Calculated properties

BiSnSe₃ (R-3) by r2SCAN+D3(BJ) → V/N 29.4 Å³/atom
NiGe₃S₄ (Pmmm) by MACE-MPA-0 (machine-learned potential) → V/N 18.4 Å³/atom